DFT results

YScAl2N4 (P4/mmm) was studied in PET-OMAD-S (machine-learned potential), where its lowest zone-centre optic mode frequency (negative when imaginary) equals -264.6 cm⁻¹.

antiperovskite MgCNi3 was studied in r²SCAN, where its lowest zone-centre optic mode frequency (negative when imaginary) equals 133.1 cm⁻¹.

Within GGA-PBE, KNbO2S (P4mm) ((001)-plane biaxial strain: +4.5%) is found to have a lowest zone-centre optic mode frequency (negative when imaginary) of -240.2 cm⁻¹, an ε∞ (isotropic average) of 5.158 and a mean long-wavelength refractive index of 2.271.

Within GGA-PBEsol, Cd4Zn2SeS5 (P3m1) is found to have a lowest zone-centre optic mode frequency (negative when imaginary) of 23.95 cm⁻¹.

Within PET-OMat-S (machine-learned potential), AgCu2Al (Fm-3m) is found to have a lowest zone-centre optic mode frequency (negative when imaginary) of 137.4 cm⁻¹.

orthorhombic silicon(IV) selenide (Ibam) (+1.5% biaxial (001) strain at constant perpendicular cell length) was studied in rev-vdW-DF2, where its lowest zone-centre optic mode frequency (negative when imaginary) equals 48.60 cm⁻¹.

Within GGA-PBEsol, rutile tin(IV) oxide (P42/mnm) (-0.8% [001] uniaxial strain) is found to have a lowest zone-centre optic mode frequency (negative when imaginary) of 101.7 cm⁻¹.

Within r²SCAN, B2 ZrRu (Pm-3m) (+1.2% biaxial strain in the (001) plane) is found to have a lowest zone-centre optic mode frequency (negative when imaginary) of 179.4 cm⁻¹.